Computed values

Calculations on La2HgPbSi2 (space group No. 44) (uniaxial strain ε = +0.75% along [100]) with DFT (PBEsol) yield an a-axis lattice constant of 4.410 Å, a cell length b of 4.547 Å, a c-axis lattice parameter of 15.14 Å, a theoretical density of 8.111 g cm⁻³, a mean nearest-neighbour (NN) spacing of 2.791 Å and a d_min(Si–first shell) of 2.476 Å. With DFT (PBEsol), we obtain for VCo2NiSi2 (space group No. 11) an a-axis lattice constant of 5.530 Å, a cell length b of 3.544 Å, a c-axis lattice parameter of 6.873 Å, a theoretical density of 6.995 g cm⁻³, a mean nearest-neighbour (NN) spacing of 2.288 Å and a cell angle beta (conventional cell) of 90.20 deg.